DFT results

| compound | case | functional | remark | result |
|---|---|---|---|---|
| V_O defect in the interface region of a-SiO2 on a-InGaZnO4, interface model 2 | in the amorphous InGaZnO4, 0.5 Å away from interface 2 | r²SCAN | one site in one model; one charge is only metastable; the glass itself may hold the carrier; the defect moves or rebonds away from this site; a lower structure may be missing; the same calculation in HSE06 missed its lab check | +2/0 CTL referenced to the VBM of amorphous InGaZnO4 1.93 eV |
| C on O's site with added H near the interface of amorphous Al2O3 on amorphous InGaZnO4 | 3.5 Å into the amorphous InGaZnO4 from interface 2 | HSE | one site in one model; one charge is only metastable; the glass itself may hold the carrier; includes a wider rearrangement of the stack; an unsure charge correction; this method missed its lab check | +3/+2 CTL referenced to the VBM of amorphous InGaZnO4 2.94 eV |